Calculated properties

With LDA, we obtain for C8H21NO4S [P-1] (remark: doubtful: it includes the strain energy of another functional's geometry) a heat of formation of -0.53 eV per atom. With PBEsol, we obtain for Al5As4P [I-4] an orientationally averaged effective hole mass (harmonic average) of 0.256 m_0, a Hill-averaged shear modulus GH of 40.46 GPa, a modulus of elasticity (Hill average) of 102.9 GPa, a C11 of 120.7 GPa and a C12 of 47.77 GPa. With HSE06, we obtain for Co2HfNiO6 [R3] a largest atomic spin magnetic moment of 1.717 μB. Calculations on Pt2ReSSe5 [P3m1] with rVV10 yield a heat of formation of -0.21 eV per atom. Calculations on AlCuMg2Se4 [I-4] (P = 6 GPa) with PBE0 yield a calculated band gap Eg of 3.79 eV. Calculations on TaNi2Al3 [P4/mmm] with PBEsol+DMFT yield a calculated band gap Eg of 0.00 eV. Calculations on β-O (P = 1 GPa) with TPSSh yield a magnetization M of 1.00 μB/atom. With LDA, we obtain for C5FeO5 [C2/c] (-2% biaxial strain in the (001) plane) (remark: doubtful) an orientationally averaged effective hole mass (harmonic average) of 6.088 m_0. Calculations on titanite-type CaGe2O5 [C2/c] (+2.4% biaxial strain in (100), no Poisson relaxation) with PBEsol yield an orientationally averaged effective hole mass (harmonic average) of 2.829 m_0, a ΔE vs. the undeformed cell of 12.78 meV/atom and a mean in-plane stress σ∥ (positive = tensile) of 7.561 GPa. With PBEsol, we obtain for H4K2Ni [I4/mmm] (at the lattice parameters of Rb2NiH4) a Hill-averaged shear modulus GH of 6.66 GPa, a modulus of elasticity (Hill average) of 16.08 GPa, a C11 of 19.00 GPa, a C12 of 5.10 GPa and a C13 of 2.23 GPa. With DD-RSH-CAM, we obtain for S3Zr [P2_1/m] (sheared by +6.75% between the [001] and [010] axes) a calculated Eg^dir of 2.189 eV. Experimentally, unstrained S3Zr (ZrSe3 type, P21/m) has a smallest direct gap of 2.57 eV (single crystal, E perpendicular to b, optical absorption). With r2SCAN, we obtain for GaPt2Sc3 [Immm] ((010) in-plane biaxial strain of +1%) a cell parameter a of 3.588 Å, a unit-cell parameter b of 4.275 Å, a length of lattice vector c of 14.82 Å, a density of 8.687 g/cm^3, an average nearest-neighbor distance ⟨dNN⟩ of 2.739 Å and a min. Ga–1NN distance of 2.791 Å.